Computed values

| formula | symmetry | theory | result |
|---|---|---|---|
| cubic Pd | Im-3m, cubic | r²SCAN | Pd–Pd nearest-neighbor distance 2.69 angstrom |
| YMg4Pt5 | P4/mmm | r²SCAN | Mg–Pt nearest-neighbor distance 2.75 angstrom; Y–Pt nearest-neighbor distance 2.93 angstrom |
| orthorhombic AlIr2YB | Cmcm, orthorhombic | r²SCAN | Ir–B nearest-neighbor distance 1.91 angstrom; Ir–Al nearest-neighbor distance 2.52 angstrom; Y–B nearest-neighbor distance 2.76 angstrom |
| Ca2Ag5Zn2Al | P4/mbm | r²SCAN | Ag–Zn nearest-neighbor distance 2.58 angstrom; Ag–Al nearest-neighbor distance 2.83 angstrom; Ca–Zn nearest-neighbor distance 2.88 angstrom |
| rhombohedral Ti8C5O3 | R-3m, rhombohedral | r²SCAN | Ti–C nearest-neighbor distance 2.09 angstrom; Ti–O nearest-neighbor distance 2.20 angstrom |
| orthorhombic Sn2Y | Cmmm, orthorhombic | r²SCAN | Sn–Sn nearest-neighbor distance 2.97 angstrom; Y–Sn nearest-neighbor distance 3.19 angstrom |
| trigonal RuScCaO6 | P-31c, trigonal | r²SCAN | Ru–O nearest-neighbor distance 1.88 angstrom; Sc–O nearest-neighbor distance 2.08 angstrom; Ca–O nearest-neighbor distance 2.36 angstrom |
| Li7UO6 | R3 | r2SCAN+U | Li–O nearest-neighbor distance 1.86 angstrom; U–O nearest-neighbor distance 2.14 angstrom |